First-principles data

Cd1 S3 Se1 Zn3 (space group Pma2), neutral Zn vacancy defect (next to 2 S and 2 Se), 32-atom cell | HSE12s (remark: doubtful) | net spin magnetisation per cell 2 μB
Cl5 Rb1 Sn2 (space group I4/mcm) | PBEsol (remark: doubtful) | one-third of the trace of the high-frequency dielectric tensor 4.348 | direction-averaged n(0) 2.085
Cu6 Ni5 Rh1 (space group P2/m), (001) slab, 18.4 Å film | r²SCAN | total magnetic moment per atom 0.27 μB per atom
Ge1 Mo1 Ru1 (space group P-6m2), (11-20) slab, 6.3 Å film | r2SCAN+D3(BJ)+SOC (remark: doubtful: it includes the strain energy of another functional's geometry) | surface energy 2.70 J/m²
Y4SiAs2Se (space group I-4m2) | HSE06 | average DOS within approximately ±0.2 eV of the Fermi level 0.101 states/eV per atom
Br1 Cl4 Cs2 O1 W1 (space group I4mm) | AM05 (remark: doubtful: it includes the strain energy of another functional's geometry) | enthalpy of formation -1.79 eV per atom
In1 Pd4 Pt2 (space group C2/m), (110) slab, 10.7 Å film | WC | vacuum work function 4.82 eV
Ca3Ag2F8 (space group P2/m) | r2SCAN+SOC (remark: doubtful: it includes the strain energy of another functional's geometry) | enthalpy of formation -3.18 eV per atom
Cd4 Se1 Te5 Zn2 (space group P1), Ga on the Cd site (site 3 of 4), 1 in 8 | r²SCAN (remark: doubtful: the moment doesn't fit the electron count, so bands are partly filled on this k-mesh) | net spin magnetisation per cell 0.667 μB | highest spin moment of any atom 0.162 μB
Cu1 In4 Pt2 (space group R-3m), (10-11) slab, 7.4 Å film | PET-OMAD-S (machine-learned potential) | surface energy 0.82 J/m²
WMoPtAl9 (space group P312), neutral W-on-Al antisite (site 2 of 4), 36-atom cell, from the pure elements | HSE06 (remark: doubtful: it includes the strain energy of another functional's geometry) | E_form 1.22 eV
Cd1 Hg1 O3 Zn1 (space group C2/m) | r²SCAN | bulk modulus B 95 GPa